NiCu$_3$ (I4/mmm) / GGA-PBEsol / volume per atom 11.0 A^3/atom
V3Cu (Cmmm), (010) surface, 7.8 Å film / vdW-DF-C09 / electronic DOS in a window of about ±0.2 eV centered on the Fermi energy 1.137 states/eV per atom
HfTiGaC (P$\bar{3}$m1), Ge incorporated on the C sublattice (Ge$_{C}$) (next to 6 Ti), 1 in 8 / PET-MAD-S 1.6 (machine-learned potential) / substitution energy 3.02 eV
TiAg$_2$Al$_9$ (P4/mmm), neutral missing Al atom (v$_{Al}$) (site 2 of 4), 48-atom cell / OFR2 / electronic DOS in a window of about ±0.4 eV centered on the Fermi energy 0.422 states/eV per atom
Fe3Si4 (C2/m), (010) surface, 9.0 Å film / DFT-LDA / magnetic moment 0.44 Bohr magnetons per atom
RhBiS (P2$_1$3) / r²SCAN / median energy of optical transitions 2.146 eV
W$_2$MoS$_6$ (P1) / M06-SX / calculated width of the largest electronic gap close to E$_F$ 1.669 eV / calculated HOMO-LUMO energy gap ΔE$_{HL}$ 1.669 eV
Na$_2$ZrSe$_3$ (C2/m), Ca incorporated on the Na sublattice (Ca$_{Na}$) (site 1 of 3), 1 in 12 / SCAN (remark: doubtful: it includes the strain energy of another functional's geometry) / substitution energy -1.08 eV